Calculated properties

| Compound | Space group | Functional | Result |
|---|---|---|---|
| AuCu3-type YTl3 | Pm-3m | r2SCAN | reflectance (450 nm) 65 %; reflectance (550 nm) 72 %; reflectance (633 nm) 75 %; reflectance (650 nm) 75 % |
| UH2Cl2 | No. 166 | r2SCAN+rVV10 | electron density of states mass 6.5 m_e; effective density of conduction states at 300 K 4.2e+20 per cm³; distance to the next conduction band of its spin 0.28 eV; distance to the conduction bottom of the other spin 0.89 eV; hole mass 2.7 m_e; hole density of states mass 3.7 m_e |
| Nb3WCr8 | No. 156 | r2SCAN | states at the Fermi level 0.95 per eV per atom |
| MnPS | Pmn21 | r2SCAN | elastic constant (C11) 90.2 GPa; elastic constant (C12) 28.5 GPa; elastic constant (C13) 35.4 GPa; elastic constant (C22) 137 GPa; elastic constant (C23) 48.4 GPa; elastic constant (C33) 114 GPa |
| CmNbO4 | No. 13 | HSE06 | calculated least direct gap 4.81 eV; calculated band gap with spin-orbit coupling 4.17 eV |
| In5Ga2Sn4 | No. 10 | r2SCAN | volume 25.5 Å³/atom |
| Rb2K3CuAs2 | No. 194 | r2SCAN+rVV10 | electron mass (in the ab plane) 0.31 m_e; electron mass (along c) 0.19 m_e |
| Rb2TaSCl5 | I4mm | r2SCAN+rVV10 shifted to the HSE06 gap | refractive index at long wavelengths 1.92; electronic permittivity 3.70; refractive index at 589 nm 1.99; birefringence at long wavelengths 0.162; birefringence at 589 nm 0.209; Abbe number 17 |
| KIn4I5 | I4/m | HSE06 | calculated band gap 2.06 eV |
| CrIr2Zn2 | No. 139 | r2SCAN | log moment slope with log volume 1.00; hydrostatic bulk modulus 193 GPa |
| LaAu2AlSn | No. 129 | r2SCAN | states at the Fermi level per eV per atom of its element (La 5d) 0.68; states at the Fermi level per eV per atom of its element (La 4f) 0.099; states at the Fermi level per eV per atom of its element (Au 5d) 0.076; states at the Fermi level per eV per atom of its element (Al 3p) 0.28; states at the Fermi level per eV per atom of its element (Sn 5s) 0.032; states at the Fermi level per eV per atom of its element (Sn 5p) 0.32 |
| HfZn5 | No. 189 | r2SCAN | electrons per atom (filled shells, Hf 5d) 3.8; band centre from the Fermi level (filled shells, Hf 5d) -2.13 eV; electrons per atom (filled shells, Zn 3d) 10; band centre from the Fermi level (filled shells, Zn 3d) -7.99 eV |
| Ti2Te3 | P21/m | r2SCAN+rVV10 | elastic constant (C46) 7.7 GPa |
| Y2Ta3Si4 | No. 14 | r2SCAN | colour CIELAB (L*) 74; colour CIELAB (a*) 2; colour CIELAB (b*) 2; colour CIELAB (C*) 2 |
| TaNb2Si2 | No. 127 | r2SCAN | nearest neighbours (Si–Si) 2.42 Å; nearest neighbours (Nb–Si) 2.58 Å; nearest neighbours (Ta–Si) 2.64 Å |
| Cu8As | I4/mmm | r2SCAN | interband ε2 (3 eV) 9.4; interband ε2 (5 eV) 6.9 |